{"formula": "ThCr2Si2-type LaCo2P2", "case": "at a pressure of 2 GPa", "xc": "r²SCAN", "lowest optical phonon at the zone centre (negative if imaginary) [cm⁻¹]": 122.4}
{"formula": "K3H2F", "sg": "Immm", "case": "at a pressure of 4.5 GPa", "xc": "r²SCAN", "longest distance from K to its first shell of neighbours [Å]": 2.645, "change in volume [%]": -15.02}
{"formula": "NaLi2AgHfS4", "sg": "P-42m", "xc": "r²SCAN", "mean electronic relative permittivity": 3.631, "long-wavelength refractive index (mean over directions)": 1.905, "birefringence (extraordinary less ordinary index)": 0.163}
{"formula": "Ta3NbAu6", "sg": "Amm2", "xc": "TASK", "density of states within about 0.4 eV of the Fermi level [states/eV per atom]": 0.569}
{"formula": "tetrataenite (NiFe)", "case": "+1.5% equibiaxial strain in (110)", "xc": "r²SCAN", "remark": "doubtful", "mean Fermi velocity [10⁵ m/s]": 5.028}
{"formula": "Mg5HgS2Te4", "sg": "P3m1", "xc": "PET-OMat-S (machine-learned potential)", "formation energy [eV/atom]": -0.88}
{"formula": "Pt3Pd", "sg": "I4/mmm", "xc": "GGA-PBEsol", "density of states within about 0.2 eV of the Fermi level [states/eV per atom]": 1.794, "mean Fermi velocity [10⁵ m/s]": 3.208}
{"formula": "Al3NAs2", "sg": "I-4m2", "case": "at a pressure of 16 GPa", "xc": "r²SCAN", "volume [Å³/atom]": 15.6}
{"formula": "Ti4AlGe", "sg": "I422", "xc": "HSE", "bulk modulus [GPa]": 135}
{"formula": "CaLaPdZn2", "sg": "Imm2", "case": "+1.2% equibiaxial strain in (100)", "xc": "SevenNet-l3i5 (machine-learned potential)", "lowest optical phonon at the zone centre (negative if imaginary) [cm⁻¹]": 57.06}
{"formula": "C2CuN2S2", "sg": "P21/c", "xc": "PBEsol+D3(BJ)+U", "net magnetic moment [μB/atom]": 0.14}
{"formula": "LiLa2RuO6", "sg": "C2/m", "xc": "r²SCAN", "remark": "not the ground state", "net magnetic moment [μB/atom]": 0.30}